[r2SCAN+rVV10] Sr7LaSi16 (space group Cmmm): second-largest principal plasma energy ħω_p as a fraction of the largest = 0.77, solar-weighted absorptance of a planar surface = 37 %, T_vis (daylight, 10 nm thick film) = 58 %, localised surface plasmon Q factor (−ε1/ε2) for 633 nm light = 1.48, optical reflectivity at a wavelength of 633 nm = 62 %, polarization contrast in reflectance at 633 nm = 54 points
[r2SCAN] tetragonal Nb4N5 (space group #87): second-largest principal plasma energy ħω_p as a fraction of the largest = 0.37, solar-weighted absorptance of a planar surface = 39 %, T_vis (daylight, 10 nm thick film) = 27 %, localised surface plasmon Q factor (−ε1/ε2) for 633 nm light = 0.29, optical reflectivity at a wavelength of 633 nm = 67 %, polarization contrast in reflectance at 633 nm = 3 points
[r2SCAN] tetragonal LaTeS (space group #129): second-largest principal plasma energy ħω_p as a fraction of the largest = 1, solar-weighted absorptance of a planar surface = 49 %, T_vis (daylight, 10 nm thick film) = 75 %, localised surface plasmon Q factor (−ε1/ε2) for 633 nm light = 0.00, optical reflectivity at a wavelength of 633 nm = 49 %, polarization contrast in reflectance at 633 nm = 33 points
[r2SCAN] rhombohedral Nb2Zr3 (space group #166): second-largest principal plasma energy ħω_p as a fraction of the largest = 1, solar-weighted absorptance of a planar surface = 34 %, T_vis (daylight, 10 nm thick film) = 27 %, localised surface plasmon Q factor (−ε1/ε2) for 633 nm light = 0.35, optical reflectivity at a wavelength of 633 nm = 55 %, polarization contrast in reflectance at 633 nm = 5 points
[r2SCAN] orthorhombic Ni4ZnO6 (space group #63) (remark: only rough, in a semimetal): second-largest principal plasma energy ħω_p as a fraction of the largest = 0.63
[r2SCAN] hexagonal NiSrH3 (space group #194): second-largest principal plasma energy ħω_p as a fraction of the largest = 0.67, solar-weighted absorptance of a planar surface = 70 %, T_vis (daylight, 10 nm thick film) = 58 %, localised surface plasmon Q factor (−ε1/ε2) for 633 nm light = 0.00, optical reflectivity at a wavelength of 633 nm = 22 %, ⟨ε2^inter⟩ (λ = 800–2500 nm) = 5.3
[r2SCAN] cubic Mn2VTa (space group #225): second-largest principal plasma energy ħω_p as a fraction of the largest = 1, solar-weighted absorptance of a planar surface = 39 %, T_vis (daylight, 10 nm thick film) = 10 %, localised surface plasmon Q factor (−ε1/ε2) for 633 nm light = 0.00, optical reflectivity at a wavelength of 633 nm = 63 %, polarization contrast in reflectance at 633 nm = 0 points
[r2SCAN] MgPdSn (space group R-3m): second-largest principal plasma energy ħω_p as a fraction of the largest = 1, solar-weighted absorptance of a planar surface = 36 %, T_vis (daylight, 10 nm thick film) = 36 %, localised surface plasmon Q factor (−ε1/ε2) for 633 nm light = 0.60, optical reflectivity at a wavelength of 633 nm = 66 %, polarization contrast in reflectance at 633 nm = 9 points
[r2SCAN+rVV10] Pr4InTe3 (space group Pm-3m): second-largest principal plasma energy ħω_p as a fraction of the largest = 1, solar-weighted absorptance of a planar surface = 55 %, localised surface plasmon Q factor (−ε1/ε2) for 800 nm light = 0.13, optical reflectivity at a wavelength of 800 nm = 44 %, polarization contrast in reflectance at 800 nm = 0 points
[r2SCAN] trigonal TiZr2Lu5N8 (space group #164): second-largest principal plasma energy ħω_p as a fraction of the largest = 1, solar-weighted absorptance of a planar surface = 62 %, T_vis (daylight, 200 nm thick film) = 0.00 %, localised surface plasmon Q factor (−ε1/ε2) for 555 nm light = 0.00, optical reflectivity at a wavelength of 555 nm = 28 %, polarization contrast in reflectance at 555 nm = 12 points
[r2SCAN] monoclinic Ir3Te8 (space group #10): second-largest principal plasma energy ħω_p as a fraction of the largest = 0.93, solar-weighted absorptance of a planar surface = 53 %, localised surface plasmon Q factor (−ε1/ε2) for 1550 nm light = 0.05, optical reflectivity at a wavelength of 1550 nm = 57 %, polarization contrast in reflectance at 1550 nm = 10 points
[r2SCAN] orthorhombic LaSrKTe7 (space group #63): second-largest principal plasma energy ħω_p as a fraction of the largest = 0.99, solar-weighted absorptance of a planar surface = 36 %, localised surface plasmon Q factor (−ε1/ε2) for 1064 nm light = 5.59, optical reflectivity at a wavelength of 1064 nm = 70 %, polarization contrast in reflectance at 1064 nm = 76 points
[r2SCAN] Ca7Bi3O2 (space group Cmmm): second-largest principal plasma energy ħω_p as a fraction of the largest = 0.86, solar-weighted absorptance of a planar surface = 68 %, T_vis (daylight, 10 nm thick film) = 48 %, localised surface plasmon Q factor (−ε1/ε2) for 633 nm light = 0.00, optical reflectivity at a wavelength of 633 nm = 30 %, polarization contrast in reflectance at 633 nm = 8 points
[r2SCAN] RuVO4 (space group Cmmm): second-largest principal plasma energy ħω_p as a fraction of the largest = 0.94, solar-weighted absorptance of a planar surface = 59 %, T_vis (daylight, 10 nm thick film) = 61 %, localised surface plasmon Q factor (−ε1/ε2) for 633 nm light = 0.00, optical reflectivity at a wavelength of 633 nm = 16 %, polarization contrast in reflectance at 633 nm = 11 points
[r2SCAN] orthorhombic Y2Ge3 (space group #69): second-largest principal plasma energy ħω_p as a fraction of the largest = 0.78, solar-weighted absorptance of a planar surface = 50 %, T_vis (daylight, 10 nm thick film) = 24 %, localised surface plasmon Q factor (−ε1/ε2) for 633 nm light = 0.00, optical reflectivity at a wavelength of 633 nm = 49 %, polarization contrast in reflectance at 633 nm = 6 points
[r2SCAN+rVV10] tetragonal BiSnMgBa (space group #139): second-largest principal plasma energy ħω_p as a fraction of the largest = 1, solar-weighted absorptance of a planar surface = 56 %, T_vis (daylight, 10 nm thick film) = 48 %, localised surface plasmon Q factor (−ε1/ε2) for 1550 nm light = 1.50, optical reflectivity at a wavelength of 1550 nm = 68 %, polarization contrast in reflectance at 1550 nm = 54 points
[r2SCAN] Na3Ba2N (space group P-3m1): second-largest principal plasma energy ħω_p as a fraction of the largest = 1, solar-weighted absorptance of a planar surface = 37 %, T_vis (daylight, 10 nm thick film) = 80 %, localised surface plasmon Q factor (−ε1/ε2) for 633 nm light = 2.07, optical reflectivity at a wavelength of 633 nm = 62 %, polarization contrast in reflectance at 633 nm = 47 points
[r2SCAN] SrTaN2 (space group R-3m): second-largest principal plasma energy ħω_p as a fraction of the largest = 1, solar-weighted absorptance of a planar surface = 53 %, T_vis (daylight, 200 nm thick film) = 1 %, localised surface plasmon Q factor (−ε1/ε2) for 555 nm light = 0.00, optical reflectivity at a wavelength of 555 nm = 21 %, polarization contrast in reflectance at 555 nm = 9 points
[r2SCAN] orthorhombic MgCaSi4 (space group #71): second-largest principal plasma energy ħω_p as a fraction of the largest = 0.94, solar-weighted absorptance of a planar surface = 41 %, T_vis (daylight, 10 nm thick film) = 29 %, localised surface plasmon Q factor (−ε1/ε2) for 250 nm light = 0.80, optical reflectivity at a wavelength of 250 nm = 61 %, polarization contrast in reflectance at 250 nm = 14 points
[r2SCAN] tetragonal SnInAu2Li4 (space group #123): second-largest principal plasma energy ħω_p as a fraction of the largest = 1, solar-weighted absorptance of a planar surface = 19 %, T_vis (daylight, 10 nm thick film) = 19 %, localised surface plasmon Q factor (−ε1/ε2) for 633 nm light = 0.98, optical reflectivity at a wavelength of 633 nm = 76 %, polarization contrast in reflectance at 633 nm = 3 points
[r2SCAN] cubic PtMnSi (space group #216): second-largest principal plasma energy ħω_p as a fraction of the largest = 1, solar-weighted absorptance of a planar surface = 45 %, T_vis (daylight, 10 nm thick film) = 49 %, localised surface plasmon Q factor (−ε1/ε2) for 633 nm light = 0.00, optical reflectivity at a wavelength of 633 nm = 30 %, polarization contrast in reflectance at 633 nm = 0 points
[PBEsol] cubic Sr2C3 (space group #220), wavelength: 633, thickness: 10 (remark: only rough, in a semimetal): second-largest principal plasma energy ħω_p as a fraction of the largest = 1
[r2SCAN+rVV10] PrYTe2 (space group R-3m): second-largest principal plasma energy ħω_p as a fraction of the largest = 1, solar-weighted absorptance of a planar surface = 42 %, localised surface plasmon Q factor (−ε1/ε2) for 800 nm light = 2.58, optical reflectivity at a wavelength of 800 nm = 79 %, polarization contrast in reflectance at 800 nm = 0 points
[r2SCAN] In2Sb4Te (space group R-3m): second-largest principal plasma energy ħω_p as a fraction of the largest = 1, solar-weighted absorptance of a planar surface = 27 %, T_vis (daylight, 10 nm thick film) = 16 %, localised surface plasmon Q factor (−ε1/ε2) for 350 nm light = 1.57, optical reflectivity at a wavelength of 350 nm = 74 %, polarization contrast in reflectance at 350 nm = 1 points
[r2SCAN] trigonal Hf2CI2 (space group #164): second-largest principal plasma energy ħω_p as a fraction of the largest = 1, solar-weighted absorptance of a planar surface = 62 %, T_vis (daylight, 200 nm thick film) = 5 %, localised surface plasmon Q factor (−ε1/ε2) for 555 nm light = 0.00, optical reflectivity at a wavelength of 555 nm = 22 %, polarization contrast in reflectance at 555 nm = 12 points
[r2SCAN] LiAl4 (space group I4/m): second-largest principal plasma energy ħω_p as a fraction of the largest = 0.95, solar-weighted absorptance of a planar surface = 16 %, T_vis (daylight, 10 nm thick film) = 9 %, localised surface plasmon Q factor (−ε1/ε2) for 350 nm light = 2.91, optical reflectivity at a wavelength of 350 nm = 86 %, polarization contrast in reflectance at 350 nm = 0 points
[r2SCAN] orthorhombic IrRh5RuV (space group #71): second-largest principal plasma energy ħω_p as a fraction of the largest = 0.99, solar-weighted absorptance of a planar surface = 22 %, T_vis (daylight, 10 nm thick film) = 8 %, localised surface plasmon Q factor (−ε1/ε2) for 633 nm light = 0.56, optical reflectivity at a wavelength of 633 nm = 76 %, polarization contrast in reflectance at 633 nm = 2 points
[r2SCAN+rVV10] Rb2AgAu2 (space group Immm): second-largest principal plasma energy ħω_p as a fraction of the largest = 0.82, solar-weighted absorptance of a planar surface = 52 %, T_vis (daylight, 10 nm thick film) = 60 %, localised surface plasmon Q factor (−ε1/ε2) for 633 nm light = 0.47, optical reflectivity at a wavelength of 633 nm = 43 %, polarization contrast in reflectance at 633 nm = 52 points
[r2SCAN] hexagonal ZrHf (space group #187): second-largest principal plasma energy ħω_p as a fraction of the largest = 1, solar-weighted absorptance of a planar surface = 40 %, T_vis (daylight, 10 nm thick film) = 15 %, localised surface plasmon Q factor (−ε1/ε2) for 633 nm light = 0.00, optical reflectivity at a wavelength of 633 nm = 59 %, polarization contrast in reflectance at 633 nm = 18 points
[r2SCAN] cubic Zn2Cu9Si2 (space group #217): second-largest principal plasma energy ħω_p as a fraction of the largest = 1, solar-weighted absorptance of a planar surface = 31 %, T_vis (daylight, 10 nm thick film) = 24 %, localised surface plasmon Q factor (−ε1/ε2) for 633 nm light = 0.65, optical reflectivity at a wavelength of 633 nm = 68 %, polarization contrast in reflectance at 633 nm = 0 points
[r2SCAN+rVV10] cubic Pd4Mg3YGeSb3 (space group #215): second-largest principal plasma energy ħω_p as a fraction of the largest = 1, solar-weighted absorptance of a planar surface = 46 %, T_vis (daylight, 10 nm thick film) = 67 %, localised surface plasmon Q factor (−ε1/ε2) for 633 nm light = 0.07, optical reflectivity at a wavelength of 633 nm = 28 %, polarization contrast in reflectance at 633 nm = 0 points
[r2SCAN] cubic Th3CaP3 (space group #221): second-largest principal plasma energy ħω_p as a fraction of the largest = 1, solar-weighted absorptance of a planar surface = 56 %, T_vis (daylight, 200 nm thick film) = 0.00 %, localised surface plasmon Q factor (−ε1/ε2) for 555 nm light = 0.00, optical reflectivity at a wavelength of 555 nm = 35 %, polarization contrast in reflectance at 555 nm = 0 points